DFT results

Q³ α-cristobalite SiO<sub>2</sub>(101) surface (4.9 SiOH nm⁻²), band of the Hf-Cl stretch of Cl bonded to Hf (the higher in wavenumber of 2 such; one mode per cell) at the reacting site after the step O-HfCl3* + N2H4 → O-HfCl2(NHNH2)* + HCl (earlier: HfCl4 binds at O-H and loses Cl as HCl), cell covering 1.6 square nanometres; PBEsol (remark: not checked against measurements; the product may have lower forms; less sure, as it couples to atoms that were held); infrared intensity (per cell, field normal to the surface) 16 km/mol
amorphous InGaZnO<sub>4</sub> with 6.9×10¹⁴ OH/cm², reaction O-H* + HfCl4 → O-HfCl3* + HCl (first ligand exchange), cell cross-section 1.16 nm² parallel to the surface; rev-vdW-DF2//r²SCAN+rVV10 (remark: r2SCAN+rVV10 missed its lab check on barriers; a more strongly bound state lies off this path; one patch of a glass that a learned potential made); activation barrier (from the adsorbed state) 1.00 eV; overall barrier (largest rise from any state to a later one, desorption included) 1.16 eV
clean Cu(100) surface, reaction SiMe3(NMe2) → SiMe3* + NMe2* (SiMe3(NMe2) = (dimethylamino)trimethylsilane), 1.01 nm² supercell, gas pressure 10 Pa; transition-state theory on r²SCAN+rVV10 (remark: this method missed its lab check on sticking probabilities; a lower path may exist; with estimated vibrations); log10 of the prefactor of the reaction from the adsorbed state in s⁻¹ (250 °C) 12.2; log10 of the rate constant of the reaction from the adsorbed state in s⁻¹ (250 °C) -3.3
amorphous HfO2 with 6.7 OH per nm², reaction [C4H9O3P]H* + Hf(OtBu)4 → [C4H9O3P]Hf(OtBu)3* + tBuOH (Hf(OtBu)4 = tetrakis(tert-butoxo)hafnium) at a full inhibitor layer of butylphosphonic acid (bound by BuPO3H2 + OH* → PC4H10O3* + H2O; 3.3 per nm²), less one molecule per cell,, 1.19 nm² cell, gas at 10 Pa; transition-state theory on r²SCAN+rVV10 (remark: not checked against measurements; one patch of a glass that a learned potential made; with estimated vibrations); log10 of the reaction probability per collision (250 °C) -6.3
bare Ru(0001) surface, ordered monolayer of the phosphonic acid C6H7O3P (R-PO(OH)2 → RPO3* + H2, R = phenyl), 4.54 molecules/nm², 2 per cell; rev-vdW-DF2; mean number of bonds to the surface 3 per molecule; mean bond length from the molecule's O to the surface's Ru 2.04 Å
O-doped Janus 2H-WSSe monolayer, O on the Se sublattice, free-standing; HSE06; most stable charge with Fermi level in mid gap 0.00 e; only stable charge 0.00 e
scission of surface-bound C<sub>2</sub>H<sub>5</sub> into surface-bound CH<sub>3</sub> and CH<sub>2</sub> on Mo(111); RPBE//rev-vdW-DF2 (remark: not checked against measurements); reaction energy (each species adsorbed separately) -0.06 eV
3C-SiC [F-43m], Mg on C's site, charge +4, Mg relaxed off the site, like an interstitial beside a vacancy; PBEsol (remark: from a small supercell, whose images affect the defect strongly); on-site force constant of Mg (softest direction) 7.3 eV/Å²; on-site force constant of Mg (intermediate direction) 15.9 eV/Å²; on-site force constant of Mg (stiffest direction) 15.9 eV/Å²
Rh(111) with adsorbed OBO; RPBE//rev-vdW-DF2 (remark: the same calculation in rev-vdW-DF2 missed its lab check); formation energy (against H2O(g), BH3(g) and H2(g)) -1.56 eV
tungsten [Im-3m], C<sub>i</sub> migration, path: the lowest for long-range travel; RPBE (remark: the same calculation in PBEsol missed its lab check); lowest principal value of the saddle's elastic dipole less the ground state's orientation average (positive if it expands the crystal) -7.2 eV; middle principal value of the saddle's elastic dipole less the ground state's orientation average (positive if it expands the crystal) 7.5 eV; highest principal value of the saddle's elastic dipole less the ground state's orientation average (positive if it expands the crystal) 7.5 eV
gaseous EtCOOH⁺, doublet, cation of: propionic acid; ωB97X-D3(BJ); O-H bond length 0.977 Å
hafnon (hafnium silicate), fluorine substitutional on oxygen, charge 0, spin 1/2, about Cs symmetry, nucleus: Si with 4 O at 1.64 to 1.66 Å and 1 Si at 2.66 Å, 2.66 Å from the atom with the most spin; HSE06 (remark: this charge is never the stable one; the isotropic part lacks core polarization); principal ²⁹Si hyperfine value (smallest in size) 7.36 MHz; principal ²⁹Si hyperfine value (middle in size) 7.55 MHz; principal ²⁹Si hyperfine value (largest in size) -14.5 MHz
one Au adatom on free-standing monolayer 1H-MoS<sub>2</sub> with two S vacancies, one per face at the closest possible separation, under 2% biaxial tensile strain; HSE06+rVV10 on r²SCAN+rVV10 geometries (remark: the same calculation in r2SCAN+rVV10 missed its lab check; the top is a crossing of two electronic states); energy relative to the free atom (at the transition state for passing through) -1.69 eV; energy relative to an adatom on the pristine sheet (at the transition state for passing through) -0.87 eV
clean α-Al<sub>2</sub>O<sub>3</sub>(0001) surface, surface Al atom (bonded to 3 O, and to F of the adsorbate; 0.2 Å above the adsorbate-free surface's top heavy atom) beside intact adsorbed CF4, surface coverage 0.73 nm⁻²; r²SCAN on r²SCAN+rVV10 geometries; Bader charge of Al (ground state) 2.47 e; Bader charge of Al (with the core hole, counting its charge) 2.95 e
gallium phosphide [P6<sub>3</sub>mc], γ-line for a rigid shift of 1/3[-12-10] on the (10-10) plane, interlayer distance across the slip plane: 2.22 Å; LDA on r²SCAN geometries (remark: not checked against measurements); unstable stacking fault energy (relaxed only along the normal) 1433 mJ/m²
gaseous AlMe3(NH3), name: amminetrimethylaluminium; r²SCAN-D4//ωB97X-D3(BJ) (remark: not checked against measurements); vertical ionization energy 8.49 eV; adiabatic ionization energy 7.75 eV